Simulation summary

Crystal; Space group; Method; Result
IrPtB; Fdd2; r²SCAN; "unscreened Drude plasma frequency ħω_p 3.93 eV; minimum principal-axis bare plasma energy ħω_p,min 2.75 eV; −Re(ε)/Im(ε) at a wavelength of 633 nm 0.06; total solar absorptance of an opaque surface 40 %; visible light transmittance of a 10 nm film 25 %; hyperbolic window width 0.00 eV"
HfIrAl; P-62m; r²SCAN; "unscreened Drude plasma frequency ħω_p 3.76 eV; minimum principal-axis bare plasma energy ħω_p,min 2.67 eV; lowest plasmon frequency 18.08 eV; total solar absorptance of an opaque surface 47 %; visible light transmittance of a 10 nm film 20 %; hyperbolic window width 0.00 eV"
MgZr2Zn; P4mm; r²SCAN; "unscreened Drude plasma frequency ħω_p 3.75 eV; minimum principal-axis bare plasma energy ħω_p,min 2.63 eV; lowest plasmon frequency 14.74 eV; −Re(ε)/Im(ε) at a wavelength of 633 nm 0.08; total solar absorptance of an opaque surface 39 %; visible light transmittance of a 10 nm film 21 %"
CaNi2Ga5; Immm; r²SCAN; "unscreened Drude plasma frequency ħω_p 4.97 eV; minimum principal-axis bare plasma energy ħω_p,min 4.53 eV; lowest plasmon frequency 14.05 eV; −Re(ε)/Im(ε) at a wavelength of 633 nm 0.34; total solar absorptance of an opaque surface 37 %; visible light transmittance of a 10 nm film 24 %"
LaPt3Si2; C2/m; r²SCAN; "unscreened Drude plasma frequency ħω_p 2.73 eV; minimum principal-axis bare plasma energy ħω_p,min 1.95 eV; lowest plasmon frequency 15.39 eV; −Re(ε)/Im(ε) at a wavelength of 633 nm 0.27; total solar absorptance of an opaque surface 42 %; visible light transmittance of a 10 nm film 33 %"
DyCuPb; P63/mmc; r²SCAN; "unscreened Drude plasma frequency ħω_p 3.16 eV; minimum principal-axis bare plasma energy ħω_p,min 2.24 eV; lowest plasmon frequency 13.27 eV; −Re(ε)/Im(ε) at a wavelength of 633 nm 0.25; total solar absorptance of an opaque surface 46 %; visible light transmittance of a 10 nm film 33 %"
Cu3Ag2Al8; Cmmm; r²SCAN; "unscreened Drude plasma frequency ħω_p 6.56 eV; minimum principal-axis bare plasma energy ħω_p,min 5.91 eV; lowest plasmon frequency 15.19 eV; total solar absorptance of an opaque surface 35 %; visible light transmittance of a 10 nm film 13 %; hyperbolic window width 0.00 eV"
ZrIn2; I41/amd; r²SCAN; "unscreened Drude plasma frequency ħω_p 3.53 eV; minimum principal-axis bare plasma energy ħω_p,min 3.22 eV; lowest plasmon frequency 13.45 eV; total solar absorptance of an opaque surface 44 %; visible light transmittance of a 10 nm film 18 %; hyperbolic window width 0.00 eV"
Sc5Ag4Au; P4/mmm; r²SCAN; "unscreened Drude plasma frequency ħω_p 5.11 eV; minimum principal-axis bare plasma energy ħω_p,min 4.71 eV; lowest plasmon frequency 11.12 eV; −Re(ε)/Im(ε) at a wavelength of 633 nm 0.38; total solar absorptance of an opaque surface 41 %; visible light transmittance of a 10 nm film 54 %"
Hf3Ir2Ga3; P-62m; r²SCAN; "unscreened Drude plasma frequency ħω_p 3.66 eV; minimum principal-axis bare plasma energy ħω_p,min 2.85 eV; lowest plasmon frequency 17.70 eV; −Re(ε)/Im(ε) at a wavelength of 633 nm 0.02; total solar absorptance of an opaque surface 39 %; visible light transmittance of a 10 nm film 21 %"
SrNiCuSi; P-6m2; r²SCAN; "unscreened Drude plasma frequency ħω_p 5.04 eV; minimum principal-axis bare plasma energy ħω_p,min 1.65 eV; lowest plasmon frequency 12.29 eV; −Re(ε)/Im(ε) at a wavelength of 633 nm 0.43; total solar absorptance of an opaque surface 41 %; visible light transmittance of a 10 nm film 46 %"
Sc3Cu3Ga8; Immm; r²SCAN; "unscreened Drude plasma frequency ħω_p 2.93 eV; minimum principal-axis bare plasma energy ħω_p,min 2.69 eV; lowest plasmon frequency 14.76 eV; total solar absorptance of an opaque surface 41 %; visible light transmittance of a 10 nm film 15 %; hyperbolic window width 0.00 eV"